Calculated properties

- cadmium selenide CdSe (P63mc, #186), (0001) I3 (T2) stacking fault: LDA on r2SCAN geometries step in an electron's potential energy across the fault (going towards the cation face) -0.037 eV
- gallium antimonide GaSb (F-43m, #216), intrinsic-type stacking fault on the (111) plane, 3% compressive strain normal to the plane, including the work done against the constant normal stress: HSE06 on r2SCAN geometries step in an electron's potential energy across the fault (going towards the cation face) -0.018 eV
- SiC (P63mc, #186), double-layer Shockley stacking fault (6,2) on the (0001) basal plane, 4H, Zhdanov sequence towards the Si face, 3% out-of-plane compression, work done against this fixed stress included: PBEsol on r2SCAN geometries step in an electron's potential energy across the fault (going towards the cation face) -0.347 eV
- beryllium oxide BeO (P63mc, #186), (0001) I2 intrinsic stacking fault, 3% tensile strain normal to the plane, including the work done against the constant normal stress: HSE06 on r2SCAN geometries step in an electron's potential energy across the fault (going towards the cation face) -0.196 eV
- zinc sulfide ZnS (F-43m, #216), coherent twin interface on the (111) plane, rotation twin, +3% strain along the plane normal (tension positive), mechanical work at that constant stress taken into account: PBEsol on r2SCAN geometries step in an electron's potential energy across the fault (going towards the cation face) 0.005 eV
- BN (F-43m, #216), extrinsic stacking fault (ESF) on (111): PBEsol on r2SCAN geometries step in an electron's potential energy across the fault (going towards the cation face) 0.080 eV
- gallium nitride GaN (P63mc, #186), extrinsic stacking fault (ESF) on (0001): PBEsol on r2SCAN geometries step in an electron's potential energy across the fault (going towards the cation face) -0.267 eV
- cadmium sulfide CdS (P63mc, #186), growth-type intrinsic stacking fault (I1) on (0001), 3% compressive strain normal to the plane, including the work done against the constant normal stress: LDA on r2SCAN geometries step in an electron's potential energy across the fault (going towards the cation face) -0.044 eV